Compound & Space group & System & Method & Remark & Result & observed \\
\hline
tetragonal AlGa2PBi2 & #119 & - & SevenNet-l3i5 (machine-learned potential) & - & shear modulus (VRH average) 17.12 GPa; polycrystalline Young's modulus (Hill) 45.65 GPa; elastic tensor component C$_{11}$ 61.66 GPa; elastic tensor component C$_{12}$ 34.62 GPa; elastic tensor component C$_{13}$ 37.93 GPa; elastic tensor component C$_{33}$ 65.84 GPa & - \\
AgAuBaGe$_2$ & #22 & - & LDA & - & calculated band gap 0.00 eV & - \\
AgCuInSc & #216 & (001)-plane biaxial strain: +1% & LDA & - & density of states within about 0.2 eV of the Fermi energy 0.396 states/eV per atom; mean carrier speed at the Fermi energy 5.902 10⁵ m/s & - \\
BaCu$_2$O$_2$ & #141 & +4.5% [100]/[001] shear strain & GGA-PBEsol & - & lowest optical-branch frequency at the BZ center (negative for an imaginary mode) 45.88 cm^-1 & - \\
C$_2$Hf$_4$SSi & #187 & - & r²SCAN & - & E$_f$ -1.19 eV/atom & - \\
Cu$_4$In$_2$La & #139 & - & vdW-DF2 & - & density of states within about 0.2 eV of the Fermi energy 0.426 states/eV per atom & - \\
ordered Nb$_{0.5}$Ta$_{0.5}$ & #65 & - & r²SCAN & - & density of states within about 0.2 eV of the Fermi energy 1.359 states/eV per atom; mean carrier speed at the Fermi energy 5.507 10⁵ m/s; direction-averaged Drude plasma frequency 8.723 eV; direction-averaged ρλ 4.238 10⁻¹⁶ Ω m² & - \\
ordered Cd$_{0.125}$Zn$_{0.875}$S$_{0.875}$Se$_{0.125}$ & #156 & - & PET-OMAD-S (machine-learned potential) & - & shear modulus (VRH average) 30.29 GPa; polycrystalline Young's modulus (Hill) 79.56 GPa; elastic tensor component C$_{11}$ 112.4 GPa; elastic tensor component C$_{12}$ 54.69 GPa; elastic tensor component C$_{13}$ 42.42 GPa; elastic tensor component C$_{33}$ 136.6 GPa & - \\
Ga$_3$PSb$_2$ & #156 & - & r²SCAN & - & cell length a 4.183 Å; c lattice constant 10.26 Å; mass per unit volume 5.168 g/cc; average nearest-neighbour interatomic distance 2.504 Å; shortest Ga–X distance (X in the first shell) 2.361 Å; largest Ga–ligand distance in the first coordination shell 2.657 Å & - \\
BaHfN$_2$ & #129 & - & HSE & - & E$_f$ -1.40 eV/atom & - \\
ordered Ti$_{0.5}$Zr$_{0.5}$Zn & #225 & fixed HfZrZn$_2$ cell & vdW-DF-cx & doubtful & mean carrier speed at the Fermi energy 2.546 10⁵ m/s & - \\
Cu$_2$S$_3$Si & #44 & - & PBEsol+D3 & - & volume 16.9 Å³/atom & - \\
RuSi2 & P4/mmm & - & GGA-PBEsol & without LO-TO splitting & highest Γ-point phonon frequency 565 cm^-1 & - \\
CoCuNi & #107 & - & HSE & - & E$_f$ -0.01 eV/atom & - \\
LaPrPt$_4$Sc$_2$Zn$_2$ & #21 & - & r²SCAN & - & density of states within about 0.4 eV of the Fermi energy 0.858 states/eV per atom; spin polarization near the Fermi level 27.47 %; maximum local spin moment 2.106 Bohr magnetons; mixing energy relative to LaScPt$_2$Zn and PrScPt$_2$Zn in the I-4m2 structure 9.984 meV atom⁻¹ & - \\
Ba$_2$O$_6$SnZr & #225 & - & r²SCAN+SOC & doubtful: the cell and its end members may not have kept one structure & mixing energy relative to BaZrO$_3$ and BaSnO$_3$ in the I4/mcm structure -25.31 meV atom⁻¹ & - \\
cubic perovskite lithium tantalate & - & - & r²SCAN+D3(BJ) & - & calculated minimum direct band gap 3.667 eV & LiTaO3 (R3c): smallest direct gap 4.9 eV (298 K) \\
HTeTl & #2 & (100)-plane biaxial strain: +0.8% & r²SCAN+rVV10 & - & volume 30.0 Å³/atom & - \\
BeSe$_2$Te$_3$Zn$_4$ & #8 & at p = 2 GPa & GGA-PBEsol & doubtful & average high-frequency dielectric constant 8.188; orientationally averaged refractive index in the long-wavelength limit 2.861 & - \\
CdHf$_2$N & #63 & - & r²SCAN & - & lowest optical-branch frequency at the BZ center (negative for an imaginary mode) 59.08 cm^-1 & - \\
Cd5S2Se3 & R3m & - & PET-OMat-S (machine-learned potential) & without LO-TO splitting & highest Γ-point phonon frequency 272 cm^-1 & - \\
ordered NaBr$_{0.5}$Cl$_{0.5}$ & #123 & periodic 1/1 multilayer & GGA-PBEsol & - & lattice thermal conductivity (κ$_{xx}$ + κ$_{yy}$ + κ$_{zz}$)/3 at 300 K 2.289 W/(m K); κ$_{lat}$ ⊥ c at 300 K 2.419 W/(m K); lattice contribution to the c-axis thermal conductivity at 300 K 2.029 W/(m K); lattice thermal conductivity (κ$_{xx}$ + κ$_{yy}$ + κ$_{zz}$)/3 at 300 K with one isotope per element 2.299 W/(m K) & - \\
I$_3$Li$_2$Tl & #115 & at p = 1 GPa & SCAN & - & volume 32.8 Å³/atom & - \\
GaVZn$_2$ & #12 & - & GGA-PBEsol & - & density of states within about 0.4 eV of the Fermi energy 0.414 states/eV per atom & - \\